We ran r2SCAN+rVV10 on Tl$_{2}$PbTe$_{2}$ (R$\bar{3}$m, no. 166) and found that its 5s-projected electron count per Te site in the occupied bands is 1.7, its normalized first moment of the occupied Te 5s projected density of states about the VBM is -11.07 eV, its 5p-projected electron count per Te site in the occupied bands is 4.4 and its normalized first moment of the occupied Te 5p projected density of states about the VBM is -2.36 eV.
When CuMgGe$_{2}$O$_{6}$ (C2/c, no. 15) is calculated with r2SCAN+U, the 2p-projected electron count per O site in the occupied bands is 5.1 and the normalized first moment of the occupied O 2p projected density of states about the VBM is -3.34 eV.
We ran r2SCAN+rVV10 on Y$_{6}$SnBi$_{2}$Te$_{3}$ (C2/m, no. 12) and found that its 4d-projected electron count per Y site in the occupied bands is 2.1, its 5s-projected electron count per Sn site in the occupied bands is 1.4, its occupied Sn 5s band centre relative to E$_{F}$ is -7.62 eV, its 5p-projected electron count per Sn site in the occupied bands is 3.3, its occupied Sn 5p band centre relative to E$_{F}$ is -1.94 eV and its 6s-projected electron count per Bi site in the occupied bands is 1.6.
When SrPdZn (Pnma, no. 62) is calculated with DFT-r2SCAN, the 4d-projected electron count per Pd site in the occupied bands is 9.7, the occupied Pd 4d band centre relative to E$_{F}$ is -2.94 eV, the 3d-projected electron count per Zn site in the occupied bands is 10 and the occupied Zn 3d band centre relative to E$_{F}$ is -7.37 eV.
We ran r2SCAN+rVV10 on Li$_{3}$PaI$_{7}$ (Cm, no. 8) and found that its 6d-projected electron count per Pa site in the occupied bands is 2.4, its 5f-projected electron count per Pa site in the occupied bands is 1.8, its normalized first moment of the occupied Pa 5f projected density of states about the VBM is -0.88 eV, its 5p-projected electron count per I site in the occupied bands is 5.4 and its normalized first moment of the occupied I 5p projected density of states about the VBM is -2.52 eV.
We ran r2SCAN+rVV10 on KAgUTe$_{3}$ (Cmcm, no. 63) and found that its 3p-projected electron count per K site in the occupied bands is 6.0, its normalized first moment of the occupied K 3p projected density of states about the VBM is -13.98 eV, its 4d-projected electron count per Ag site in the occupied bands is 9.8, its normalized first moment of the occupied Ag 4d projected density of states about the VBM is -4.23 eV, its 6d-projected electron count per U site in the occupied bands is 2.5 and its 5f-projected electron count per U site in the occupied bands is 3.0.
We ran DFT-r2SCAN on Li4ZnReO6 (C2) and found that its 3d-projected electron count per Zn site in the occupied bands is 9.9, its normalized first moment of the occupied Zn 3d projected density of states about the VBM is -6.14 eV, its 5d-projected electron count per Re site in the occupied bands is 4.1, its normalized first moment of the occupied Re 5d projected density of states about the VBM is -6.14 eV, its 2p-projected electron count per O site in the occupied bands is 5.1 and its normalized first moment of the occupied O 2p projected density of states about the VBM is -4.37 eV.
When Rb3Fe2H9 (P63/mmc) is calculated with DFT-r2SCAN, the 4p-projected electron count per Rb site in the occupied bands is 6.0, the normalized first moment of the occupied Rb 4p projected density of states about the VBM is -11.38 eV, the 3d-projected electron count per Fe site in the occupied bands is 6.8, the normalized first moment of the occupied Fe 3d projected density of states about the VBM is -1.99 eV, the 1s-projected electron count per H site in the occupied bands is 1.3 and the normalized first moment of the occupied H 1s projected density of states about the VBM is -3.52 eV.
We ran DFT-r2SCAN on BaNi2SnSb (P4/nmm) and found that its 5p-projected electron count per Sn site in the occupied bands is 3.1, its occupied Sn 5p band centre relative to E$_{F}$ is -2.78 eV, its 5s-projected electron count per Sb site in the occupied bands is 1.7, its occupied Sb 5s band centre relative to E$_{F}$ is -9.61 eV, its 5p-projected electron count per Sb site in the occupied bands is 4.1 and its occupied Sb 5p band centre relative to E$_{F}$ is -3.13 eV.
When Sc$_{3}$Ni$_{2}$Au (P4/mmm, no. 123) is calculated with DFT-r2SCAN, the 3d-projected electron count per Sc site in the occupied bands is 1.9, the occupied Sc 3d band centre relative to E$_{F}$ is -2.17 eV, the 3d-projected electron count per Ni site in the occupied bands is 8.9, the occupied Ni 3d band centre relative to E$_{F}$ is -2.08 eV, the 5d-projected electron count per Au site in the occupied bands is 9.6 and the occupied Au 5d band centre relative to E$_{F}$ is -5.29 eV.
We ran DFT-r2SCAN on Er$_{2}$Mg$_{3}$Ru (P4/mmm, no. 123) and found that its 5d-projected electron count per Er site in the occupied bands is 2.2, its occupied Er 5d band centre relative to E$_{F}$ is -1.81 eV, its 4d-projected electron count per Ru site in the occupied bands is 7.4 and its occupied Ru 4d band centre relative to E$_{F}$ is -1.94 eV.
We ran DFT-r2SCAN on Mg$_{4}$Sb$_{2}$N (I4/mmm, no. 139) and found that its 5s-projected electron count per Sb site in the occupied bands is 1.8, its occupied Sb 5s band centre relative to E$_{F}$ is -8.93 eV, its 5p-projected electron count per Sb site in the occupied bands is 4.7, its occupied Sb 5p band centre relative to E$_{F}$ is -1.98 eV, its 2p-projected electron count per N site in the occupied bands is 5.0 and its occupied N 2p band centre relative to E$_{F}$ is -2.93 eV.
When C$_{6}$H$_{10}$GdN$_{3}$O$_{11}$P$_{2}$ (C2/c, no. 15) is calculated with r2SCAN+rVV10, the 3p-projected electron count per P site in the occupied bands is 1.3, the normalized first moment of the occupied P 3p projected density of states about the VBM is -5.24 eV, the 2p-projected electron count per O site in the occupied bands is 4.8, the normalized first moment of the occupied O 2p projected density of states about the VBM is -3.03 eV, the 2p-projected electron count per N site in the occupied bands is 2.6 and the normalized first moment of the occupied N 2p projected density of states about the VBM is -5.49 eV.
We ran DFT-r2SCAN on Sc$_{3}$Zn$_{3}$C (Fd$\bar{3}$m, no. 227) and found that its 3d-projected electron count per Sc site in the occupied bands is 1.9, its occupied Sc 3d band centre relative to E$_{F}$ is -1.86 eV, its 3d-projected electron count per Zn site in the occupied bands is 9.9, its occupied Zn 3d band centre relative to E$_{F}$ is -7.25 eV, its 2p-projected electron count per C site in the occupied bands is 3.6 and its occupied C 2p band centre relative to E$_{F}$ is -2.45 eV.
When Y3TiO5(OH)3 (P21/m) is calculated with DFT-r2SCAN, the 4d-projected electron count per Y site in the occupied bands is 1.1, the normalized first moment of the occupied Y 4d projected density of states about the VBM is -2.35 eV, the 3d-projected electron count per Ti site in the occupied bands is 2.0, the normalized first moment of the occupied Ti 3d projected density of states about the VBM is -2.54 eV, the 2p-projected electron count per O site in the occupied bands is 4.9 and the normalized first moment of the occupied O 2p projected density of states about the VBM is -1.86 eV.
We ran DFT-r2SCAN on Sr$_{2}$PtAg$_{3}$Sn$_{4}$ (P$\bar{4}$m2, no. 115) and found that its 5p-projected electron count per Sn site in the occupied bands is 3.2 and its occupied Sn 5p band centre relative to E$_{F}$ is -2.73 eV.